First-principles data

Q: What does MGGAC give for AlCrNi2 [No. 131]?
A: The net magnetization is 1.20 μB/atom.

Q: What does DFT-r2SCAN give for TaNbNiAl [F-43m] (on the lattice of TaMoNiAl)?
A: The net magnetization is 0.00 μB/atom.

Q: What does DFT (LDA) give for Co2Np [No. 227]?
A: The net magnetization is 0.57 μB/atom.

Q: What does optPBE-vdW give for Al5Cr2V2 [No. 71]?
A: The net magnetization is 0.19 μB/atom.